Task: estimate the r²SCAN result for the (100) surface of V4Fe4Ir5 [I4/m] (4.7 Å film) (remark: doubtful).
Answer: magnetic moment per atom 0.73 μB per atom